Simulation summary

At the r2SCAN+rVV10 with HSE06 band edges level, the Cu(110)/Bi2Se3(0001) interface (remark: this method failed a lab check: a barrier's change between two metals on one substrate) shows an E_F − E_v at the interface of 1.26 eV.

According to r2SCAN with hybrid band edges, amorphous CaHfO3 on GaN (remark: a learned potential made the glass) has a valence band offset (GaN relative to CaHfO3) of 1.15 eV.

At the r2SCAN with HSE06 band edges level, Au3Be/amorphous Al2O3 (remark: a learned potential made the glass; doubtful) shows an E_F − E_v at the interface of 4.038 eV.

According to r2SCAN with HSE06 band edges, largely disordered IrLa/amorphous Al2O3, with 2 O/nm² at the interface (remark: a learned potential made the glass; doubtful) has an E_F − E_v at the interface of 4.896 eV.

At the r2SCAN with HSE06 band edges level, Pt3Nb/amorphous ZrO2 (remark: a learned potential made the glass; doubtful) shows an E_F − E_v at the interface of 3.264 eV.

According to r2SCAN with HSE06 band edges, IrPt/amorphous ZrO2 (remark: a learned potential made the glass; doubtful) has an E_F − E_v at the interface of 2.867 eV.

According to r2SCAN+rVV10 with HSE06 band edges, the RuAl(110)–ML BiOBr interface (remark: this method failed a lab check: a barrier's change between two contacts, against spectra) has an E_F − E_v at the interface of 3.523 eV.

According to r2SCAN with hybrid band edges, amorphous Ge0.8Ta0.2O2.1 on 4H-SiC (remark: a learned potential made the glass) has a valence band offset (4H-SiC relative to Ge0.8Ta0.2O2.1) of 3.143 eV.

According to r2SCAN with HSE06 band edges, Ga3Co/amorphous Al2O3 (remark: a learned potential made the glass; doubtful) has an E_F − E_v at the interface of 4.24 eV.

According to r2SCAN with HSE06 band edges, crystalline NiRu/amorphous ZrO2, with 7 O/nm² at the interface (remark: a learned potential made the glass; doubtful) has an E_F − E_v at the interface of 2.511 eV.

At the r2SCAN+rVV10 with HSE06 band edges level, the Pd(110)–ML PbI2 interface (remark: the sheet didn't stay whole; this method failed a lab check: a barrier's change between two contacts, against spectra) shows an E_F − E_v at the interface of 1.927 eV.

According to r2SCAN with HSE06 band edges, CdIr/amorphous HfSiO4 (remark: a learned potential made the glass; doubtful) has an E_F − E_v at the interface of 4.575 eV.

According to r2SCAN with HSE06 band edges, crystalline MoRe/amorphous Al2O3, with 4.5 O/nm² at the interface (remark: a learned potential made the glass; doubtful) has an E_F − E_v at the interface of 3.823 eV.

At the r2SCAN with hybrid band edges level, amorphous Si0.9Al0.1O1.95 on 4H-SiC (remark: a learned potential made the glass) shows a valence band offset (4H-SiC relative to Si0.9Al0.1O1.95) of 3.361 eV.

According to r2SCAN with HSE06 band edges, crystalline Mo3Tc/amorphous ZrO2, with 7 O/nm² at the interface (remark: a learned potential made the glass; doubtful) has an E_F − E_v at the interface of 3.497 eV.

According to r2SCAN with HSE06 band edges, Ta3Au/amorphous HfO2 (remark: a learned potential made the glass; doubtful) has an E_F − E_v at the interface of 4.007 eV.

According to r2SCAN+rVV10 with HSE06 band edges, monolayer BiOI on Ti2CCl2 (remark: this method failed a lab check: a barrier's change between two contacts, against spectra) has an E_F − E_v at the interface of 2.092 eV.

According to r2SCAN with hybrid band edges, amorphous Hf0.6Sc0.4O1.8 on top of 4H-SiC (remark: a learned potential made the glass) has a valence band offset (4H-SiC relative to Hf0.6Sc0.4O1.8) of 2.286 eV.

At the r2SCAN with HSE06 band edges level, crystalline Ti3MoN4/amorphous HfO2, with 7 O/nm² at the interface (remark: a learned potential made the glass; doubtful) shows an E_F − E_v at the interface of 2.459 eV.

According to r2SCAN with hybrid band edges, amorphous Er0.6Si0.4O1.7 on GaN (remark: a learned potential made the glass; 4f levels left out) has a valence band offset (GaN relative to Er0.6Si0.4O1.7) of 1.055 eV.

According to r2SCAN with HSE06 band edges, crystalline AlTi/amorphous HfO2 (remark: a learned potential made the glass; doubtful) has an E_F − E_v at the interface of 4.179 eV.

According to r2SCAN with HSE06 band edges, crystalline Mo3ZrC4/amorphous HfO2, with 7 O/nm² at the interface (remark: a learned potential made the glass; doubtful) has an E_F − E_v at the interface of 3.422 eV.

At the r2SCAN with HSE06 band edges level, crystalline Re3Ni/amorphous HfSiO4, with 7 O/nm² at the interface (remark: a learned potential made the glass; doubtful) shows an E_F − E_v at the interface of 3.36 eV.

At the r2SCAN with HSE06 band edges level, crystalline HfWC2/amorphous HfSiO4, with 7 O/nm² at the interface (remark: a learned potential made the glass; doubtful) shows an E_F − E_v at the interface of 4.12 eV.